{"formula": "Na4Lu4Se5S3", "sg": "Cm, #8", "xc": "PET-OMAD-S (machine-learned potential)", "bulk modulus [GPa]": 41}
{"formula": "Sn2SiN4", "sg": "Imma, #74", "xc": "DFT-PBEsol", "bulk modulus [GPa]": 205}
{"formula": "Zr6VSb2", "sg": "P-62m, #189", "xc": "DFT-r2SCAN", "bulk modulus [GPa]": 111}
{"formula": "PdAu2Sn4", "sg": "C2/m, #12", "xc": "DFT-PBEsol", "bulk modulus [GPa]": 83}
{"formula": "Nb3Ag2", "sg": "Fmmm, #69", "xc": "DFT-r2SCAN", "bulk modulus [GPa]": 153}
{"formula": "Sr2Mn4SiGe3", "sg": "Amm2", "xc": "DFT-PBEsol", "remark": "doubtful: it relaxed to a cell whose proportions differ from the given one's by over 8%", "bulk modulus [GPa]": 79}
{"formula": "Mg2Cd3S4Se", "sg": "R3m, #160", "xc": "PET-OMat-S (machine-learned potential)", "bulk modulus [GPa]": 51}
{"formula": "Ba4O3", "sg": "P-43m", "xc": "DFT-PBEsol", "bulk modulus [GPa]": 35}
{"formula": "Ti2PtAl3", "sg": "Cmmm", "xc": "DFT-PBEsol", "bulk modulus [GPa]": 145}
{"formula": "Sc4Sb3AsO12", "sg": "R3m, #160", "xc": "MACE-MPA-0+D3(BJ) (machine-learned potential)", "bulk modulus [GPa]": 85}
{"formula": "Sc5Ru", "sg": "P-1", "xc": "DFT-PBEsol", "bulk modulus [GPa]": 68}
{"formula": "IrRh2Co4Ni", "sg": "I4/mmm, #139", "xc": "MACE-MPA-0 (machine-learned potential)", "bulk modulus [GPa]": 234}
{"formula": "Zr4CN2O", "sg": "Cmmm, #65", "xc": "DFT-r2SCAN", "bulk modulus [GPa]": 232}
{"formula": "KTlSe2", "sg": "I4/mcm, #140", "xc": "DFT-HSE06", "bulk modulus [GPa]": 20}
{"formula": "CdCo3O4", "sg": "Pm-3m", "xc": "PET-OMat-S (machine-learned potential)", "remark": "not the ground state", "bulk modulus [GPa]": 151}
{"formula": "LaRhPdGa2", "sg": "P4/nmm", "xc": "DFT-PBEsol", "bulk modulus [GPa]": 119}
{"formula": "Ir3NiB3", "sg": "R-3, #148", "xc": "PET-OMat-S (machine-learned potential)", "bulk modulus [GPa]": 246}
{"formula": "Fe2PdNi", "sg": "I4/mmm, #139", "xc": "EAM (force field)", "bulk modulus [GPa]": 148}
{"formula": "FeCoGaSi", "sg": "F-43m, #216", "xc": "DFT-r2SCAN", "bulk modulus [GPa]": 236}
{"formula": "Ru5RhPt2", "sg": "P3m1, #156", "xc": "PET-OMAD-S (machine-learned potential)", "bulk modulus [GPa]": 303}
{"formula": "SrPd4Ag", "sg": "F-43m", "xc": "DFT-PBEsol", "bulk modulus [GPa]": 120}
{"formula": "Y3Si2", "sg": "P4/mbm, #127", "xc": "DFT (LDA)", "bulk modulus [GPa]": 86}
{"formula": "In5AlP2As4", "sg": "P3m1, #156", "xc": "DFT-PBEsol", "bulk modulus [GPa]": 61}
{"formula": "NaLi2CrO4", "sg": "I-42m, #121", "xc": "PET-OMat-S (machine-learned potential)", "bulk modulus [GPa]": 54}
{"formula": "NbVMoSi", "sg": "Ama2, #40", "xc": "DFT-PBEsol", "bulk modulus [GPa]": 224}
{"formula": "Ba3Pd2Ag7", "sg": "R-3m, #166", "xc": "PET-MAD-S 1.6 (machine-learned potential)", "bulk modulus [GPa]": 59}
{"formula": "Zn2CuAg", "sg": "Imma, #74", "xc": "DFT-r2SCAN", "bulk modulus [GPa]": 116}
{"formula": "ScIn2N3", "sg": "Immm", "xc": "DFT-PBEsol", "bulk modulus [GPa]": 189}
{"formula": "Cu3AuInSb", "sg": "R3m, #160", "xc": "PET-MAD-S 1.6 (machine-learned potential)", "bulk modulus [GPa]": 73}
{"formula": "LiSrAs", "sg": "Pnma, #62", "xc": "PET-OMAD-S (machine-learned potential)", "bulk modulus [GPa]": 39}
{"formula": "CdHgV2O6", "sg": "P1", "xc": "PET-MAD-S 1.6+D3(BJ) (machine-learned potential)", "bulk modulus [GPa]": 54}
{"formula": "KNa2Au3P2", "sg": "R-3m, #166", "xc": "PET-OMAD-S+D3(BJ) (machine-learned potential)", "bulk modulus [GPa]": 43}